First-principles data

Task: estimate the r2SCAN+rVV10//rev-vdW-DF2 result for the reaction CH3CH2I* → C2H5* + I* on Ru(0001) precovered with 11.8 F per nm² (1.02 nm² cell) (remark: the same calculation in rev-vdW-DF2 missed its lab check on clean surfaces' barriers; the layer rearranges into a higher form than its reference, and a lower one may exist; the barrier may be far too high, as the path may not begin at the reactant's lowest pose; only an estimate, as no saddle converged).
Answer: reverse activation barrier from the separately adsorbed products 1.66 eV